DFT results

- BaCrF₄ in I4/mcm: DFT (PBE) magnetic moment per atom 0.00 μ_B/atom
- Mn₂Hg₁₅S₃ in C2/m: r2SCAN+rVV10 density 11.55 g/cc, cohesive energy (E_coh) 1.58 eV per atom, density of states at the Fermi energy 0.28 per eV per atom
- NaSr₄B₃N₆ in Im3̄m: DFT (PBE) computed band-gap energy 1.99 eV
- AgHS in P41: r2SCANh magnetic moment per atom 0.00 μ_B/atom